Formula  Symmetry  Case  Functional  Result  experiment
InGa2Al3P3As3  Cm  -  DFT-PBEsol  effective mass of electrons 0.11 m_e  -
NiAs-type ScTe  -  -  DFT-PBEsol  lattice constant a 4.027 Å; c-axis lattice parameter 6.959 Å; calculated density 5.865 g cm⁻³; mean NN distance 2.904 Å; minimum nearest-neighbour distance 2.904 Å  a = 4.12, c = 6.748 Å (NiAs type), density 5.65 g/cm³ (hexagonal, 298 K)
In4GaP2As3  Imm2  (100) surface, 8.5 Å film  DFT-PBE  computed bandgap 0.89 eV  -
Na3YIn2S6  C2/m  -  DFT-PBEsol  formation energy -1.21 eV/atom  -